First-principles data

ScCuSe$_{2}$(11-20) surface in P3m1, 11.7 Å thin film by r2SCAN => conduction band minimum below the vacuum level 3.8 eV
PbSnSTe in P21/m, (010) surface, 4.3 Å film by HSE12 => conduction band minimum below the vacuum level 3.2 eV
MgLa2VO6 in R-3, (11-20) surface, 11.1 Å film by HISS (remark: doubtful: this k-mesh is coarse for a metal) => conduction band minimum below the vacuum level 2.8 eV
HMnCl3 in P-1, sheet, 2 layers by r2SCAN (remark: not the ground state) => conduction band minimum below the vacuum level 3.6 eV
ordered Mg$_{0.5}$Cd$_{0.5}$S$_{0.75}$Se$_{0.25}$(0 1 0) surface in Cm, 6.2 Å thin film by HSE06 => conduction band minimum below the vacuum level 3.3 eV
HfZrSnSe6 in R3, sheet, 2 layers by r²SCAN+rVV10 => conduction band minimum below the vacuum level 5.7 eV
HfP2O6F2 in P-3m1, sheet, 2 layers by HISS+SOC => conduction band minimum below the vacuum level 2.1 eV
ZrGeSeTe$_{3}$ in Cmc2$_{1}$, nanosheet, 2 monolayers by r²SCAN+D3(BJ) => conduction band minimum below the vacuum level 4.0 eV
In$_{3}$Al$_{2}$N$_{2}$P$_{3}$(11-20) surface in R3m, 3.8 Å thin film by optB88-vdW => conduction band minimum below the vacuum level 3.8 eV
CsScCdBr$_{6}$(11-20) surface in P312, 3.5 Å thin film by HISS => conduction band minimum below the vacuum level 2.5 eV
Cs2PtF6 in Fm-3m, (110) surface, 6.3 Å film by PBEsol => conduction band minimum below the vacuum level 3.7 eV
CsKO in C2/m, (001) surface, 13.5 Å film by r2SCAN => conduction band minimum below the vacuum level 0.9 eV
Sn2OFBr in Cmme, (110) surface, 7.7 Å film by PBEsol => conduction band minimum below the vacuum level 3.4 eV
KClF$_{6}$(11-20) surface in R-3, 3.7 Å thin film by HSE06 (remark: doubtful) => conduction band minimum below the vacuum level 4.4 eV
MgPb$_{2}$SSe$_{2}$(11-20) surface in P3m1, 6.1 Å thin film by r2SCAN => conduction band minimum below the vacuum level 3.7 eV
Al$_{2}$GeS(1 1 0) surface in I-42d, 7.9 Å thin film by r2SCAN => conduction band minimum below the vacuum level 4.2 eV
CdSe in P42/mnm, (001) surface, 6.5 Å film by HSE06 => conduction band minimum below the vacuum level 3.8 eV; vs measured: CdSe (wurtzite, P63mc): electron affinity = 4.95 eV (300 K)
As1 Se3 Tl1 in P2₁, (100) slab, 19.1-Å-thick slab by HSE06 => conduction band minimum below the vacuum level 3.6 eV
Ag$_{2}$SiSeTe$_{2}$(0 1 0) surface in Cmc2$_{1}$, 3.7 Å thin film by PBEsol => conduction band minimum below the vacuum level 3.7 eV
RhBr3, S substituting for Br in a sheet, 1 in 24 by PBEsol => conduction band minimum below the vacuum level 5.3 eV
ordered Mg$_{0.5}$Cd$_{0.25}$Zn$_{0.25}$Te(11-20) surface in R3m, 11.2 Å thin film by HSE06 => conduction band minimum below the vacuum level 3.3 eV
ZrSe$_{2}$I$_{2}$, selenium-site phosphorus (site 1 of 2) in a sheet, 1 out of 12 by WC (remark: doubtful) => conduction band minimum below the vacuum level 5.0 eV
In$_{2}$Po$_{5}$ in C2/m, nanosheet, 1 layer thick by HSE12 => conduction band minimum below the vacuum level 3.4 eV
AcHO$_{2}$(1 0 0) surface in P2$_{1}$, 8.5 Å thin film by optB86b-vdW => conduction band minimum below the vacuum level 1.8 eV
Cs$_{2}$GeCl$_{5}$Br(1 0 0) surface in I4mm, 11.0 Å thin film by HISS => conduction band minimum below the vacuum level 4.2 eV
rubidium ozonide(0 0 1) surface in P2$_{1}$/c, 3.7 Å thin film by EV93 => conduction band minimum below the vacuum level 3.3 eV
BaCuAs(1 1 0) surface in I4$_{1}$md, 7.8 Å thin film by HISS => conduction band minimum below the vacuum level 2.6 eV
Na$_{2}$CdSiSe$_{4}$(1 0 0) surface in I-4, 6.7 Å thin film by PBEsol => conduction band minimum below the vacuum level 3.5 eV
ordered Hg$_{0.5}$Zn$_{0.5}$Se$_{0.25}$Te$_{0.75}$(11-20) surface in P3m1, 4.4 Å thin film by r2SCAN => conduction band minimum below the vacuum level 3.5 eV
NaAlSe$_{2}$(1 1 0) surface in I-42d, 11.7 Å thin film by PBEsol+D3 => conduction band minimum below the vacuum level 2.8 eV
Na$_{2}$HgSnSe$_{4}$(1 0 0) surface in I-4, 6.7 Å thin film by TM => conduction band minimum below the vacuum level 3.6 eV
CsScCdCl$_{6}$(11-20) surface in P312, 6.7 Å thin film by LDA => conduction band minimum below the vacuum level 4.2 eV